DFT results

Within r2SCAN+rVV10, Br substituting for Ge in half-Heusler TiPtGe in F-43m (1 in 8) (remark: doubtful: the moment doesn't fit the electron count, so bands are partly filled on this k-mesh) is found to have a calculated occupied-unoccupied gap of 0.000 eV.